Simulation summary

r2SCAN+rVV10 with HSE06 band edges predicts that a Gd3NbO7(100)/LaSb5O12(10-14) stack (remark: 4f levels left out) has a valence band offset ΔE_v (positive if lower in LaSb5O12) of 0.606 eV and a conduction band offset ΔE_c (positive if lower in LaSb5O12) of 0.161 eV.